First-principles data

wurtzite AlN [P63mc], Zn on Al's site next to Zn on Al's site, charge 0, spin 1, about Cs symmetry, nucleus: Al with 4 N at 1.87 to 1.90 Å, 1.87 Å from the atom with the most spin, mean of 2 alike
functional: PBEsol on HSE06 geometries
remark: not a gapped ground state in this method; sensitive to the k-mesh
e²qQ/h of ²⁷Al: 3.93 MHz
net unpaired spin inside the atomic Voronoi polyhedron: 0.003 electrons